DFT results

BiO2 (space group Pna21)
functional: r2SCAN+rVV10
density: 9.19 g/cm³
energy above competing phases: 7 meV/atom
cohesive energy: 3.92 eV/atom

K6In2NHS5 (space group P1)
functional: r2SCAN+rVV10
density: 2.61 g/cm³
energy above competing phases: 12 meV/atom
cohesive energy: 3.30 eV/atom

Sc2GeS (space group R-3m)
functional: r2SCAN
density: 4.15 g/cm³
energy above competing phases: 24 meV/atom
cohesive energy: 5.24 eV/atom
states at Fermi level: 0.20 per eV per atom

RaCa7W8O32 (space group C2)
functional: r2SCANh
density: 6.36 g/cm³
energy above competing phases: 23 meV/atom

Y2CdGa3Ge (space group P-3m1)
functional: PBEsol
density: 6.51 g/cm³
states at Fermi level: 0.37 per eV per atom

NaCaBiMoO6 (space group P2_1)
functional: r2SCAN
density: 4.73 g/cm³
energy above competing phases: 32 meV/atom
cohesive energy: 5.05 eV/atom

Tm2ZrN3 (space group P-3m1)
functional: r2SCAN
density: 10.04 g/cm³
energy above competing phases: 2 meV/atom
states at Fermi level: 0.16 per eV per atom

Ba8Zr3TiSe4S12 (space group Cmmm)
functional: vdW-DF3-opt2
density: 4.59 g/cm³
energy above competing phases: 11 meV/atom

CaPt (space group P2_13)
functional: r2SCAN
density: 8.99 g/cm³
cohesive energy: 4.64 eV/atom

KS6 (space group P1)
functional: r2SCAN+rVV10
density: 2.00 g/cm³
energy above competing phases: 32 meV/atom
cohesive energy: 3.10 eV/atom

Tl2MgO4 (space group Fd-3m)
functional: r2SCAN
density: 8.41 g/cm³
energy above competing phases: 86 meV/atom
cohesive energy: 3.79 eV/atom

Sc2Ta3Ge4 (space group Pnma)
functional: r2SCAN
density: 9.77 g/cm³
energy above competing phases: -68 meV/atom
cohesive energy: 5.96 eV/atom
states at Fermi level: 0.30 per eV per atom